Calculated properties

Formula; System; Method; Remark; Harmonic wavenumber [cm-1]
amorphous SiO2 with 4.1 OH per nm²; "band of the Si-O stretch of OH bonded to Si (mixed with the motion of the slab's own bonds; the 3rd highest in wavenumber of 3 such; one mode per cell) at the reacting site after the step O-H* + HfCl4 → O-HfCl3* + HCl, 1.5 nm² cell"; rev-vdW-DF2; "such values missed their lab check in r2SCAN+rVV10; one small patch, and a learned potential made the glass; the product may have lower forms"; 916